Simulation summary

r²SCAN+rVV10 predicts that Hf₀.₅Zr₀.₅O₂:Sr (3.12 cat%) in the monoclinic P21/c phase with compensating V_O on 1.56% of sites (in-plane lattice fixed to the polar phase's (111) plane at +1% biaxial strain, most stable orientation of this phase, one Zr₁₆Hf₁₅SrO₆₃ special quasirandom structure) has a (σ_xx + σ_yy)/2 with z along the plane normal, tensile positive of -4.9 GPa.